First-principles data

Within DFT (r2SCAN), Al4RhF15 (R32) is found to have a bulk elastic modulus of 52 GPa.
Within DFT (r2SCAN), CoNi2 (P63/mmc) is found to have a bulk elastic modulus of 217 GPa.
Ba₈Cu₆I₂O₁₅ (Fm3̄m, No. 225) was studied in r2SCAN+U, where its bulk elastic modulus equals 93 GPa.
Within DFT (r2SCAN), CsNa₂BO₃ (Pmmn, No. 59) is found to have a bulk elastic modulus of 22 GPa.
Pt8GaAlGe6 (Pm) was studied in DFT (r2SCAN), where its bulk elastic modulus equals 164 GPa.
the hafnium tin oxide Hf₁₀SnO₂₁ (P1̄, No. 2) was studied in DFT (r2SCAN), where its bulk elastic modulus equals 173 GPa.
the cesium scandium selenide CsSc₄Se₆ (P2/m, No. 10) was studied in DFT (r2SCAN), where its bulk elastic modulus equals 36 GPa.
MgSi₄C₃N₂ (I4̄m2, No. 119) was studied in r2SCAN+rVV10, where its bulk elastic modulus equals 214 GPa.
LiUO2(AsO4)·4H2O (P4/n) was studied in r2SCAN+D4, where its bulk elastic modulus equals 32 GPa.
the lanthanum beryllium boride LaBeB₅ (P4mm, No. 99) was studied in r2SCAN+rVV10, where its bulk elastic modulus equals 149 GPa.
the tantalum nitride Ta₉N₄ (R3̄m, No. 166) was studied in DFT (r2SCAN), where its bulk elastic modulus equals 287 GPa.
Within DFT (r2SCAN), the rubidium silver hafnium telluride Rb₂Ag₂HfTe₄ (P4₂/mcm, No. 132) is found to have a bulk elastic modulus of 20 GPa.
Within DFT (r2SCAN), Hf₂ZrOs₄Ir₂Al₂Si (P3̄m1, No. 164) is found to have a bulk elastic modulus of 248 GPa.
LaOF (Pnma) was studied in DFT (r2SCAN), where its bulk elastic modulus equals 117 GPa.
Within DFT (r2SCAN), Hf₄B₂AsTe (Pmma, No. 51) is found to have a bulk elastic modulus of 141 GPa.
the sodium bismuth telluride NaBiTe₂ (R3̄m, No. 166) was studied in DFT (r2SCAN), where its bulk elastic modulus equals 30 GPa.
Within r2SCAN+rVV10, TlSbO₃ (Fd3̄m, No. 227) is found to have a bulk elastic modulus of 141 GPa.
Ac₃MgIr intermetallic (R3m, No. 160) was studied in DFT-PBEsol, where its bulk elastic modulus equals 45 GPa.
Within r2SCAN+U, titanite-type MnSi₂O₅ is found to have a bulk elastic modulus of 159 GPa.
SrCaBiTaO₆ (P2₁, No. 4) was studied in DFT (r2SCAN), where its bulk elastic modulus equals 113 GPa.
the gallium thorium hafnium nitride GaTh₂Hf₃N₃ (Cmcm, No. 63) was studied in DFT (r2SCAN), where its bulk elastic modulus equals 164 GPa.
Within r2SCAN+rVV10, Hg₅Cd₁₂GeSe₆S₁₂ (P1, No. 1) is found to have a bulk elastic modulus of 52 GPa.
the beryllium aluminum thorium nitride BeAl₂ThN₄ (I4̄2m, No. 121) was studied in DFT (r2SCAN), where its bulk elastic modulus equals 152 GPa.
Within r2SCAN+rVV10, Na₂Sn₃ON₂ (Cm, No. 8) is found to have a bulk elastic modulus of 49 GPa.
Within DFT (r2SCAN), the potassium tin oxide K₂Sn₂O₃ (I2₁3, No. 199) is found to have a bulk elastic modulus of 27 GPa.
Within DFT (r2SCAN), Zn₃In₃Al₄SnSbN₁₂ (P1, No. 1) is found to have a bulk elastic modulus of 166 GPa.
Within r2SCAN+rVV10, the rhodium palladium gallium germanide RhPd₄Ga₂Ge (Pbam, No. 55) is found to have a bulk elastic modulus of 176 GPa.
Within DFT (r2SCAN), LaSi (Cmcm) is found to have a bulk elastic modulus of 66 GPa.
the cadmium chromium iridium sulfide Cd₂Cr₃IrS₈ (Pmma, No. 51) was studied in DFT (r2SCAN), where its bulk elastic modulus equals 95 GPa.
antifluorite dicalcium germanide was studied in DFT (r2SCAN), where its bulk elastic modulus equals 38 GPa.
Within DFT (r2SCAN), the tungsten rhenium gallium silicide WRe₅Ga₆Si₆ (Pmm2, No. 25) is found to have a bulk elastic modulus of 219 GPa.
Ge₃O₅(OH)₂ (C2, No. 5) was studied in r2SCAN+rVV10, where its bulk elastic modulus equals 113 GPa.